Crystal	Functional	Remark	Forward activation barrier from the adsorbed reactant [eV]
CHCCHC_ad → 2 CHC_ad on Ru(10-11)	RPBE//rev-vdW-DF2	-	1.00
the reaction cyclo[C(CH2CH3)CH2CH2CH2CH2]* → cyclo[C(CH2CH3)CH2CH2CH2CH]* + H* on Al-terminated RuAl(100)	RPBE//rev-vdW-DF2	-	1.08
Mo(CO)4(a) → Mo(CO)3(a) + CO(a) at the Si-terminated MoSi2(112) surface, tetragonal polymorph	r2SCAN+rVV10//rev-vdW-DF2	the same calculation in rev-vdW-DF2 missed its lab check	1.06
cleavage of SiH2N(CH3)2* into N(CH3)2* and SiH2* on MnP-type RhSi(011) terminated by Si (axis convention b < a < c)	rev-vdW-DF2	this method missed its lab check; the top lies below the separated reactants or products	0.58
reaction Ti(CH3CH(CH3)O)4(NH2)* → Ti(CH3CH(CH3)O)4(NH)* + H* on N/Ti-terminated TiN(100)	RPBE//rev-vdW-DF2	-	1.44
the reaction Co(CO)(NO)* → Co(CO)* + NO* on Si-terminated CoSi2(111)	rev-vdW-DF2	this method missed its lab check; the saddle has no imaginary mode on a rigid slab	0.50
the reaction Mo(CH2CHCH2)(Cp)* → Mo(CH2CHCH2)* + (Cp)* on Mo(110)	rev-vdW-DF2	this method missed its lab check; close to its periodic image, so may depend on the cell's size; DFT didn't follow the whole path	0.89
CH3C(N)NC(CH2)CH2* → CH2C(CH2)N* + CH3CN* on Cu(111)	optB88-vdW//rev-vdW-DF2	the same calculation in rev-vdW-DF2 missed its lab check	1.26